First-principles data

With binary-encounter-Bethe (BEB) theory on Hartree-Fock orbitals with an ωB97M-V threshold, we obtain for gaseous Ru(MeCp) (name: (methylcyclopentadienyl)ruthenium) (remark: not checked against measurements; Hartree-Fock's electronic state may differ from DFT's) a k_iz (Maxwellian, T_e = 2 eV) of 1.9e-15 m³/s, a k_iz (Maxwellian, T_e = 3 eV) of 9.1e-15 m³/s, a k_iz (Maxwellian, T_e = 5 eV) of 4.1e-14 m³/s and a k_iz (Maxwellian, T_e = 10 eV) of 1.7e-13 m³/s.
Calculations on the gas-phase ligand exchange AlF3 + AlCl3 → AlClF2 + AlCl2F with collision-limit rate theory on CCSD(T)//ωB97X-D3(BJ) (remark: not checked against measurements; no saddle was found, and the real rate may be far lower; the pair may be trapped as a complex) yield an upper bound on log10(k_∞/cm³ molecule⁻¹ s⁻¹) at 100 °C of -9.6, an upper bound on log10(k_∞/cm³ molecule⁻¹ s⁻¹) at 200 °C of -9.5, an upper bound on log10(k_∞/cm³ molecule⁻¹ s⁻¹) at 300 °C of -9.5 and an upper bound on log10(k_∞/cm³ molecule⁻¹ s⁻¹) at 400 °C of -9.4.
Calculations on a self-supporting film (orientation (0001), thickness 0.44 nm) of hexagonal NbSi2 in P6222, #180 (2 atomic layers, 300 K, current along [11-20]) with RPBE on rescaled r²SCAN geometries (remark: not checked against measurements) yield a ballistic conductance per unit width for a Fermi level shift of -0.2 eV of 3.60 G₀/nm, a ballistic conductance per unit width for a Fermi level shift of -0.1 eV of 3.62 G₀/nm, a ballistic conductance per unit width for a Fermi level shift of +0.1 eV of 3.64 G₀/nm and a ballistic conductance per unit width for a Fermi level shift of +0.2 eV of 3.28 G₀/nm.
With r²SCAN+rVV10//rev-vdW-DF2, we obtain for CH3N(CH3)CHCHN(CH3)CH3* on Co(0001) (remark: the same calculation in rev-vdW-DF2 missed its lab check on binding energies) a ΔG_ads (harmonic approximation, 200 °C, 10 Pa) of -0.72 eV, a ΔG_ads (harmonic approximation, 300 °C, 10 Pa) of -0.40 eV and a ΔG_ads (harmonic approximation, 400 °C, 10 Pa) of -0.09 eV.
With optB88-vdW//rev-vdW-DF2, we obtain for the surface reaction CHCHCHCCHCH_ads → CHCHCHC_ads + C2H2_ads over Ru(10-11) (remark: the same calculation in rev-vdW-DF2 missed its lab check) a reaction barrier measured from the adsorbed reactant of 0.72 eV.
Calculations on an O atom (bonded to 2 In and 1 Ga; 3.82 Å from the defect) at an O vacancy (charge +2; the missing O was bonded to 1 Ga and 2 Zn; nearest metals Ga at 2.0 Å, Zn at 2.1 Å, Zn at 2.7 Å, Ga at 3.1 Å and Ga at 3.1 Å) in a-InGaZnO4 obtained at a quenching rate of 3 K ps⁻¹ with HSE06 on r²SCAN geometries (remark: such values missed their lab check; a learned potential made the glass; the structure isn't a minimum in HSE06; includes a lasting rearrangement of the glass) yield a C_Q (e²qQ/h) of ¹⁷O of 5.01 MHz.
With RPBE on rescaled r²SCAN geometries, we obtain for an extra B atom in amorphous MoN (in one cell, at the most stable site, with nearby atoms N 1.46, N 1.50, Mo 2.30, Mo 2.41, Mo 2.48, Mo 2.51, Mo 2.56, Mo 2.61 Å away, without zero-point energy) (remark: not checked against measurements; a learned potential made the glass) a solution energy at the most stable site (per atom, from α-rhombohedral B) of -1.01 eV.
With transition-state theory on r²SCAN+rVV10, we obtain for the reaction Ru(EtCp)2 → C14H17Ru* + H* (by C-H scission; Ru(EtCp)2 = bis(ethylcyclopentadienyl)ruthenium) at a full inhibitor layer of butanal (bound by butanal → C4H7O* + ½ H2; 5.9 per nm²), less one molecule per cell, on pristine Mo(110) (1.54 nm² cell, gas at 10 Pa) (remark: not checked against measurements; assumes that the H is carried off; with estimated vibrations) a log10 of the net rate per site in s⁻¹ at 150 °C, ignoring competing reactions of -13.2, a log10 of the net rate per site in s⁻¹ at 250 °C, ignoring competing reactions of -10.9 and a log10 of the net rate per site in s⁻¹ at 350 °C, ignoring competing reactions of -9.4.
With GGA-PBEsol, we obtain for monoclinic P21/c Hf0.5Zr0.5O2 with 6.25% cation-site Y doping and 1.56% of O sites vacant for charge compensation (clamped to the polar phase's (111) plane at +1% biaxial strain, in its own lowest orientation, one quasi-random Hf15Zr15Y2O63 cell) (remark: not checked against measurements; the monoclinic phase is strongly distorted) a shortest lattice parameter of the pseudocubic cell of 5.103 Å, a second-longest pseudocubic lattice parameter of 5.198 Å and a maximum pseudocubic lattice parameter of 5.409 Å.
With rev-vdW-DF2, we obtain for Al-terminated γ-TiAl(110) bearing a CH3 adlayer (1.37 nm² cell) (remark: not checked against measurements) a ΔE_ads per adsorbate (mean, 0.7 nm^-2, negative = exothermic) of -1.87 eV.
Calculations on the reaction OH* + aniline → NHPh* + H2O on amorphous Si2N2O with 1.7 NH2, 3.4 OH and 3.4 NH per nm² (1.18 nm² cell, gas at 10 Pa) with transition-state theory on rev-vdW-DF2//r²SCAN+rVV10 (remark: this method missed its lab check on sticking probabilities; its edge-sharing tetrahedra may be unusually reactive; one patch of a glass that a learned potential made; the slab has a lower form; with estimated vibrations) yield a log10 of the net rate per site in s⁻¹ at 150 °C, ignoring competing reactions of -11.7, a log10 of the net rate per site in s⁻¹ at 250 °C, ignoring competing reactions of -9.6, a log10 of the net rate per site in s⁻¹ at 350 °C, ignoring competing reactions of -8.2 and a log10 of the net rate per site in s⁻¹ at 450 °C, ignoring competing reactions of -7.2.
With r²SCAN+rVV10, we obtain for SiH2I2 adsorbed on hydroxylated monoclinic ZrO2(-111), with 4.5 bridging OH per nm² (coverage 0.75 per nm², intact) (remark: not checked against measurements; at best metastable, as a reacted form is lower in r2SCAN+rVV10; a bond of the surface opens) an adsorption energy, defined as E(adsorbate/surface) − E(surface) − E(free adsorbate) of -2.02 eV.